Calculated properties

* LiHS in Pmc21, P substituting for S (site 1 of 2), 1 in 8: LAK calculated largest gap near E_F 2.071 eV, calculated energy gap between occupied and unoccupied states 1.267 eV
* Al5N2P2As in R3m, neutral N vacancy (site 1 of 2), 30-atom cell: AM05 N(E) within ~0.4 eV of E_F 0.133 states/eV per atom
* Co3Pd(100) surface in Imm2, orthorhombic, 7.7 Å thick film: GGA-PBEsol average nearest-neighbor distance ⟨d_NN⟩ 2.383 Å, vertical distance between the film's topmost and bottommost nuclei 6.817 Å, closest atom–atom distance 2.314 Å
* Al2CuRh in Pmm2, orthorhombic: GGA-PBE N(E) within ~0.4 eV of E_F 0.302 states/eV per atom